Simulation summary

We ran optB86b-vdW on a neutral Ni vacancy in Ni2SnSb [P-6m2] (32-atom cell) and found that its density of states within about 0.4 eV of the Fermi energy is 0.505 states/eV per atom.
We ran WC on CrWO4 [Cmmm] (remark: not the ground state) and found that its density of states within about 0.4 eV of the Fermi energy is 0.247 states/eV per atom, its spin polarisation near the Fermi level is 14.03 % and its largest atomic spin magnetic moment is 2.757 μ_B.
When a Co_{Fe} center in GaFe4Sc [F-43m] (1 in 16) is calculated with PBEsol, the density of states within about 0.4 eV of the Fermi energy is 0.825 states/eV per atom, the spin polarisation near the Fermi level is -10.74 %, the cell spin magnetic moment is 24.22 μ_B and the largest atomic spin magnetic moment is 1.730 μ_B.
When Co2NiPt7Pd2 [I4mm] is calculated with PBEsol, the density of states within about 0.4 eV of the Fermi energy is 1.370 states/eV per atom, the spin polarisation near the Fermi level is -21.38 % and the largest atomic spin magnetic moment is 1.966 μ_B.
When Mn2IrSi [F-43m] is calculated with r²SCAN (remark: doubtful), the density of states within about 0.4 eV of the Fermi energy is 0.554 states/eV per atom, the spin polarisation near the Fermi level is 98.50 % and the largest atomic spin magnetic moment is 3.377 μ_B.
When a Ge_{i} (q = 0) center in Sn7Ge4Si [P3m1] (36-atom cell) is calculated with optB88-vdW, the density of states within about 0.4 eV of the Fermi energy is 0.262 states/eV per atom.
We ran HISS on Y3Ru2Ni [P4/mmm] and found that its density of states within about 0.4 eV of the Fermi energy is 0.357 states/eV per atom.
We ran HSE06 on As substituting for N (site 1 of 3) in Hf2Zr4CN5 [Pmmm] (1 in 20) and found that its density of states within about 0.4 eV of the Fermi energy is 0.268 states/eV per atom.